Calculated properties

formula, symmetry, system, method, remark, result, experiment
Y3GaP4, P3m1, at 8 GPa, PBE, -, mean atomic volume 24.0 Å^3/atom, -
LiLaVO4, P4/nmm, spins alternating (100) planes, r2SCAN+rVV10, -, maximum local spin moment 0.706 Bohr magnetons; energy relative to the ferromagnetically initialized configuration 1.14 meV per V atom, -
h-BN, P63/mmc, "ε_biax = -1.5% in the (0001) plane, all other strains zero", LDA (VWN), -, calculated E_gap 3.49 eV, "unstrained BN (hexagonal, P63/mmc): band gap = 5.8 eV (298 K)"
HfTi2VO8, P2, -, LDA, doubtful, DOS near E_F (about ±0.4 eV) 0.276 states/eV per atom; spin polarization P close to the Fermi level 78.93 %, -